hybrid DFT (HSE06) gives a F substitutional on O (F_O) in tetragonal Sr2MgWO6 (strontium magnesium tungstate) in I4/m (site 8h at 0.22 0.29 0) (remark: further charges may be stable) a donor level (+1/0) above E_v of 3.96 eV and a donor level (+1/0) below E_c of 0.50 eV.

PBE0 predicts that C on O's site next to Ca on Hf's site in monoclinic HfO2 in P21/c (remark: the host may rearrange around C_O–Ca_Hf(+1)) has a double donor level (+2/+1) above E_v of 3.41 eV and a donor level (+1/0) above E_v of 3.81 eV.